Calculations on the (001) surface of rutile-type CoF<sub>2</sub> (film 8.0 angstroms in thickness) with PBEsol yield a net magnetic moment of 1.00 μB per atom. With PBE, we obtain for a (100) surface slab of Pt<sub>2</sub>Ni<sub>3</sub> (roughly 8 Å in thickness, a {211} face of the cubic parent, outermost platinum substituted with gold) a net magnetic moment of 0.52 μB per atom. With rev-vdW-DF2, we obtain for an isolated sheet of CrNbS<sub>2</sub>Se<sub>2</sub> [P2/m, #10] (2-layer) a net magnetic moment of 0.41 μB per atom. With HSE06, we obtain for Ti3O5 [Cmcm] a net magnetic moment of 0.25 μB per atom. Calculations on Eu<sub>2</sub>STe [P4/mmm, #123] with LDA yield a net magnetic moment of 3.48 μB per atom. Calculations on the (010) surface of FeCoB2 [Pmc21] (3.9 Å film) with PBEsol yield a net magnetic moment of 0.76 μB per atom. With WC, we obtain for rock-salt MnO [Fm-3m] (remark: not the ground state) a net magnetic moment of 2.36 μB per atom. With rev-vdW-DF2, we obtain for an isolated sheet of Na<sub>2</sub>ReI<sub>6</sub> [R-3, #148] (1-layer-thick film) a net magnetic moment of 0.33 μB per atom. With rVV10+U, we obtain for a (111) film of GdPt3 (about 9 Å thick) a net magnetic moment of 1.78 μB per atom. Calculations on the (11-20) surface of RhCo [P-6m2, #187] (film 5.2 angstroms in thickness) with vdW-DF-cx yield a net magnetic moment of 1.33 μB per atom. Calculations on a (111) film of Ni (about 10 Å thick, with Co for the outermost Ni) with PBEsol yield a net magnetic moment of 1.06 μB per atom. With LDA, we obtain for MgMn<sub>6</sub>AlGa<sub>2</sub>As<sub>3</sub> [P-6m2, #187] a net magnetic moment of 0.85 μB per atom. With r²SCAN, we obtain for Co2Pd [P-3m1] a net magnetic moment of 1.36 μB per atom. With PBEsol, we obtain for the (101) surface of CsMn<sub>2</sub>P<sub>2</sub> [I4/mmm, #139] (film 7.3 angstroms in thickness) a net magnetic moment of 0.97 μB per atom. With PBEsol, we obtain for the (11-20) surface of FePt [R-3m] (5.4 Å film) a net magnetic moment of 1.67 μB per atom. Calculations on the (110) surface of RhCoAl<sub>2</sub> [P4/mmm, #123] (film 4.2 angstroms in thickness) with WC yield a net magnetic moment of 0.20 μB per atom.